First-principles data

A Ga atom (neighbours O at 1.79, 1.83, 1.89 and 1.99 Å; nearest metal Zn at 2.76 Å; 2.69 Å from the defect) at an O vacancy (charge +2; the missing O was bonded to 2 Ga and 1 Zn; nearest metals Ga at 1.8 Å, Zn at 2.5 Å, Ga at 2.6 Å, Ga at 2.7 Å and Ga at 3.4 Å) in amorphous GaZnO_x (Ga/Zn = 1/1) was studied in LAK on r2SCAN geometries (remark: such values missed their lab check; a learned potential made the glass; includes a lasting rearrangement of the glass), where its ⁷¹Ga C_Q equals -17.2 MHz and its EFG tensor asymmetry equals 0.45.
Within RPBE//r2SCAN+rVV10, the reaction YI2* + F* + HI(g) → YI3* + HF(g) at a top Y atom (originally bonded to 3 O and 3 F) on F-covered bixbyite Y2O3(111) with 3.1 F atoms per nm² (1.94 nm² supercell) (remark: not checked against measurements; a state may be metastable) is found to have a reaction energy for uptake of the ligand of 0.66 eV.
transition state 1 in the aqueous-phase In–O scission of the In2O3 model cluster In(OH)2(H2O)-OIn(OH)2(H2O) by NH3 (3 further explicit waters, etchant at 1 mol/L, a path on which the metal first binds the new group; at this point: In-N forms) was studied in B3LYP-D4/C-PCM, where its magnitude of the unstable-mode frequency equals 124 cm⁻¹ and its forming bond–leaving group bond angle equals 64 degrees.
Within r²SCAN, the Mo_In-V_In complex in cubic In2O3 (on In bonded to 6 O at 2.18 Å on average and In bonded to 6 O at 2.19 Å on average, magnetization 1 μB per cell at charge +1 and 0 μB per cell at charge 0) (remark: one charge is never the lowest (negative U); such values missed their lab check) is found to have a lattice relaxation energy in charge state +1, starting from the relaxed structure of charge state 0 of 0.48 eV, a SHR in charge state +1, from the geometry of charge state 0 of 14, an effective phonon energy ħΩ in charge state +1, along the +1/0 configuration coordinate of 23 meV, a lattice relaxation energy in charge state 0, starting from the relaxed structure of charge state +1 of 0.85 eV, a SHR in charge state 0, from the geometry of charge state +1 of 24 and an effective phonon energy ħΩ in charge state 0, along the +1/0 configuration coordinate of 30 meV.
An O atom (bonded to 2 Si at 1.61 to 1.68 Å with an angle of 134°; 3.3 Å from the defect's centre; 0.8 Å into the amorphous SiO2 from the interface) at a Si dangling bond (backed by three Si) (charge -1; 0.5 Å into the Si0.75Ge0.25 from the interface) in a stack of SiO2 on Si0.75Ge0.25(001) biaxially strained to the Si lattice constant was studied in r2SCAN ΔSCF on HSE06 geometries (remark: atoms' shifts narrowly missed their lab check; one small model of the interface; the alloy is an ordered stand-in), where its O 1s binding energy shift with respect to the same atom without the defect equals -0.55 eV.
The Cl_O-La_Al complex in corundum (Al2O3) (charge 0, spin 1/2, about C1 symmetry, nucleus: Cl with 3 Al at 2.13 to 2.25 Å and 1 La at 2.61 Å, part of the defect, 2.61 Å from the atom with the most spin) was studied in r2SCAN on HSE06 geometries (remark: this charge is never the stable one; the sign means little, as η is near 1), where its ³⁵Cl quadrupole coupling constant equals 16.2 MHz.
One triplet O2 molecule in a-GeS2 (energetically preferred site in one glass model, centered 3.1 Å from the nearest atom of the unperturbed network, closest approach O–S at 3.09 Å) was studied in rev-vdW-DF2 on r2SCAN+rVV10 geometries (remark: not checked against measurements; a learned potential made the glass; the search can miss sites where the gas takes an electron or reacts), where its E_sol (vs. free gas, < 0 if bound) equals -0.14 eV.
Within r²SCAN, As on Ga's site next to Be on Ga's site in zinc-blende GaAs in F-43m (charge -1) is found to have an As Bader charge (one atom, 1.4 Å from the defect center) of -0.77 e, an As Bader charge (one atom, 2.0 Å from the defect center) of 0.21 e, an average partial charge from Bader analysis of 2 arsenic atoms 3.0 Å away from the defect center of -0.91 e, an average partial charge from Bader analysis of 2 arsenic atoms 3.2 Å away from the defect center of -0.56 e, an average partial charge from Bader analysis of 2 gallium atoms 3.5 Å away from the defect center of 0.66 e and an As Bader charge (one atom, 4.1 Å from the defect center) of -0.90 e.